First-principles data

formula, symmetry, functional, density ρ [g/cm^3], formation energy ΔEcp relative to the most competing phases [meV per atom], cohesive energy [eV atom⁻¹], total density of states (TDOS) at EF [per eV per atom]
PtNi2Fe, P4/mmm, r²SCAN, 12.47, -21, 5.16, 0.55